Ca2AuO2Br (R-3m), (11-20) surface, 3.8 Å film by HSE06 -> mean nearest-neighbour distance 2.198 Å, vertical distance between the film's topmost and bottommost nuclei 2.391 Å, minimum interatomic distance 1.993 Å
(001)-oriented cubic Ni1 S1 Se1 surface (P2_13, cubic), thickness t = 11.3 Å by r²SCAN -> mean nearest-neighbour distance 2.282 Å, vertical distance between the film's topmost and bottommost nuclei 10.27 Å, minimum interatomic distance 2.253 Å
(010)-oriented orthorhombic Hf1 O4 Zn2 surface (Pbam, orthorhombic), thickness t = 9.6 Å by r²SCAN -> mean nearest-neighbour distance 1.939 Å, vertical distance between the film's topmost and bottommost nuclei 7.516 Å, minimum interatomic distance 1.870 Å
(110)-oriented tetragonal Ag1 Hf2 Pd3 surface (P4mm, tetragonal), thickness t = 4.8 Å by r²SCAN -> mean nearest-neighbour distance 2.641 Å, vertical distance between the film's topmost and bottommost nuclei 2.649 Å, minimum interatomic distance 2.595 Å
(010)-oriented orthorhombic Ru5 V7 surface (Cmmm, orthorhombic), thickness t = 18.9 Å by r²SCAN -> mean nearest-neighbour distance 2.523 Å, vertical distance between the film's topmost and bottommost nuclei 16.91 Å, minimum interatomic distance 2.425 Å
(001)-oriented orthorhombic Au6 Cr1 Pd5 surface (Immm, orthorhombic), thickness t = 6.0 Å by r²SCAN (remark: not the ground state) -> mean nearest-neighbour distance 2.799 Å, vertical distance between the film's topmost and bottommost nuclei 4.011 Å, minimum interatomic distance 2.779 Å
(001)-oriented monoclinic Ca2 Fe1 N2 surface (C2/m, monoclinic), thickness t = 11.2 Å by PBEsol (remark: not the ground state) -> mean nearest-neighbour distance 1.998 Å, vertical distance between the film's topmost and bottommost nuclei 9.956 Å, minimum interatomic distance 1.736 Å
monoclinic Ga6 Se1 Te5 (Cm, monoclinic), 2D form, N = 2 layers by HSE06+D3 -> mean nearest-neighbour distance 2.532 Å, thickness d from the bottommost to the topmost atom 12.85 Å, average interlayer spacing 7.605 Å
AuAl (P4/nmm), (001) surface, 21.0 Å film by r²SCAN -> mean nearest-neighbour distance 2.560 Å, vertical distance between the film's topmost and bottommost nuclei 18.97 Å, minimum interatomic distance 2.479 Å
Ag1 Ce1 Ge1, film, in (11-20) orientation,, thickness of about 9 Å, with substitution of the outermost Ce by Gd by PBEsol -> mean nearest-neighbour distance 2.718 Å, thickness d from the bottommost to the topmost atom 6.946 Å, substituent–host nearest-neighbor distance in the film 2.961 Å
(10-11)-oriented rhombohedral Au2 C1 Ti2 surface (R-3m, rhombohedral), thickness t = 5.2 Å by r²SCAN -> mean nearest-neighbour distance 2.327 Å, vertical distance between the film's topmost and bottommost nuclei 3.750 Å, minimum interatomic distance 2.031 Å
(010)-oriented orthorhombic C2 O1 Zr6 surface (Pnnm, orthorhombic), thickness t = 11.3 Å by r²SCAN -> mean nearest-neighbour distance 2.246 Å, vertical distance between the film's topmost and bottommost nuclei 10.13 Å, minimum interatomic distance 2.157 Å
(100)-oriented tetragonal Cu1 Nb2 surface (I4/mcm, tetragonal), thickness t = 12.5 Å by r²SCAN -> mean nearest-neighbour distance 2.549 Å, vertical distance between the film's topmost and bottommost nuclei 10.62 Å, minimum interatomic distance 2.418 Å
VNi5, (110) film, about 9 Å thick ({311} on the underlying cubic axes), with Pd for the outermost Ni by PBEsol -> mean nearest-neighbour distance 2.417 Å, thickness d from the bottommost to the topmost atom 8.705 Å, substituent–host nearest-neighbor distance in the film 2.455 Å
PdNi4 (C2/m), (100) surface, 7.2 Å film by PBEsol -> mean nearest-neighbour distance 2.398 Å, vertical distance between the film's topmost and bottommost nuclei 6.096 Å, minimum interatomic distance 2.340 Å
orthorhombic vanadium(III) oxide chloride (Pmmn, orthorhombic), 2D form, N = 2 layers by r2SCAN+D3(BJ) -> mean nearest-neighbour distance 2.097 Å, thickness d from the bottommost to the topmost atom 13.17 Å, average interlayer spacing 7.932 Å
Ti6Ir5 (Cmmm), (010) surface, 12.7 Å film by r²SCAN -> mean nearest-neighbour distance 2.580 Å, vertical distance between the film's topmost and bottommost nuclei 10.85 Å, minimum interatomic distance 2.448 Å
Ba1 Sb2 Zn2, film, in (100) orientation,, slab thickness of about 13 Å, indexed in the ordered cell, Zn atoms nearest the surface replaced with Hg by PBEsol -> mean nearest-neighbour distance 2.847 Å, thickness d from the bottommost to the topmost atom 11.13 Å, substituent–host nearest-neighbor distance in the film 2.757 Å
Ru2Rh2Co3 (R3m), (11-20) surface, 3.9 Å film by r²SCAN (remark: doubtful) -> mean nearest-neighbour distance 2.407 Å, vertical distance between the film's topmost and bottommost nuclei 2.590 Å, minimum interatomic distance 2.190 Å
(10-10)-oriented hexagonal In3 Ir2 Mg3 Pt1 surface (P-62m, hexagonal), thickness t = 6.6 Å by r²SCAN -> mean nearest-neighbour distance 2.689 Å, vertical distance between the film's topmost and bottommost nuclei 5.361 Å, minimum interatomic distance 2.650 Å
(101)-oriented tetragonal Ag1 Pd5 surface (P4/mmm, tetragonal), thickness t = 10.7 Å by r²SCAN -> mean nearest-neighbour distance 2.701 Å, vertical distance between the film's topmost and bottommost nuclei 9.621 Å, minimum interatomic distance 2.634 Å
(11-20)-oriented trigonal Co2 Fe3 Ni1 surface (P3m1, trigonal), thickness t = 6.1 Å by PBEsol (remark: not the ground state) -> mean nearest-neighbour distance 2.366 Å, vertical distance between the film's topmost and bottommost nuclei 5.224 Å, minimum interatomic distance 2.321 Å
(11-20)-oriented rhombohedral Ca1 I1 N1 Sr1 surface (R-3m, rhombohedral), thickness t = 9.6 Å by HSE06 -> mean nearest-neighbour distance 2.606 Å, vertical distance between the film's topmost and bottommost nuclei 9.258 Å, minimum interatomic distance 2.241 Å
(001)-oriented monoclinic Au1 Hf2 Pt1 surface (P2_1/m, monoclinic), thickness t = 12.6 Å by r²SCAN -> mean nearest-neighbour distance 2.709 Å, vertical distance between the film's topmost and bottommost nuclei 11.50 Å, minimum interatomic distance 2.628 Å